Calculations on monoclinic Ga2CuSi2 in P2/c with r²SCAN yield a magnetic moment of 0.00 μB/atom.